First-principles data

Cu$_3$CaO$_4$ (#65) by DFT (r2SCAN) → hole mass (along a) 0.61 m_e, hole mass (along b) 0.63 m_e
Mo$_3$ThRb$_2$O$_{12}$ (#15) by DFT (r2SCAN) → hole mass (along c) 3.6 m_e, hole mass (along b) 24 m_e
HgY$_2$I$_6$ (#162) by r²SCAN+rVV10 → hole mass (in the ab plane) 0.74 m_e, hole mass (along c) 0.42 m_e
SrLi$_2$GeTe$_4$ (#121) by r²SCAN+rVV10 → hole mass (in the ab plane) 0.41 m_e, hole mass (along c) 1.1 m_e
RbCsTeSe (#156) by r²SCAN+rVV10 → hole mass (in the ab plane) 12 m_e, hole mass (along c) 0.81 m_e
K4Na2BiAs (P-6m2) by r²SCAN+rVV10 → hole mass (in the ab plane) 1.3 m_e, hole mass (along c) 43 m_e
LaTlLi$_2$Br$_6$ (#146) by r²SCAN+rVV10 → hole mass (in the ab plane) 2.8 m_e, hole mass (along c) 4.8 m_e
NiSb$_2$O$_4$ (#135) by r²SCAN+U → hole mass (in the ab plane) 12 m_e, hole mass (along c) 0.97 m_e
C$_{11}$H$_8$Cl$_2$N$_2$OS (#2) by r²SCAN+rVV10 → hole mass (at 4° from [1−10]) 17 m_e, hole mass (at 5° from c) 25 m_e
YPm$_2$Tl$_3$Se$_6$ (#12) by r²SCAN+rVV10 → hole mass (normal to the ab plane) 0.18 m_e, hole mass (along a) 0.41 m_e, hole mass (along b) 0.41 m_e
ZrTe2S6 (C2/m) by r²SCAN+rVV10 → hole mass (at 7° from the normal to the ab plane) 0.21 m_e, hole mass (along b) 0.91 m_e, hole mass (at 7° from a) 4.2 m_e
CrFeO$_2$Br$_2$ (#25) by r²SCAN+U+rVV10 → hole mass (along b) 0.45 m_e, hole mass (along a) 7.3 m_e
LiCm(CO$_3$)$_2$ (#15) by DFT (r2SCAN) → hole mass (at 9° from a) 1.8 m_e, hole mass (at 9° from the normal to the ab plane) 3.0 m_e, hole mass (along b) 11 m_e
Y2ReO5 (I4/m) by DFT (r2SCAN) → hole mass (in the ab plane) 13 m_e, hole mass (along c) 1.4 m_e
Cs2RbAg3Sb2 (R-3m) by r²SCAN+rVV10 → hole mass (in the ab plane) 1.0 m_e, hole mass (along c) 0.87 m_e
SrScO$_5$As (#15) by DFT (r2SCAN) → hole mass (along c) 0.45 m_e
Cs$_2$GeI$_4$ (#139) by r²SCAN+rVV10 → hole mass (in the ab plane) 0.092 m_e
NbKOCl$_4$ (#5) by r²SCAN+rVV10 → hole mass (at 4° from c) 2.1 m_e, hole mass (at 4° from the normal to the bc plane) 5.5 m_e, hole mass (along b) 31 m_e
C$_{16}$H$_{14}$N$_2$O$_2$S (#2) by r²SCAN+rVV10 → hole mass (at 9° from a) 7.4 m_e, hole mass (at 20° from the normal to the ac plane) 13 m_e
SCBO (#121) by DFT (r2SCAN) → hole mass (in the ab plane) 19 m_e
VFeF$_6$ (#148) by r²SCAN+U → hole mass (in the ab plane) 8.5 m_e, hole mass (along c) 6.6 m_e
CsAuPSe2S (C2/m) by r²SCAN+rVV10 → hole mass (along b) 0.55 m_e, hole mass (along [10−1]) 1.4 m_e, hole mass (at 25° from [101]) 5.4 m_e
C$_{12}$H$_{12}$CdI$_2$N$_2$ (#15) by r²SCAN+rVV10 → hole mass (at 2° from c) 4.1 m_e, hole mass (along b) 10 m_e
K2PbS2 (P21/c) by r²SCAN+rVV10 → hole mass (along b) 1.8 m_e, hole mass (at 2° from c) 1.9 m_e, hole mass (at 2° from the normal to the bc plane) 6.9 m_e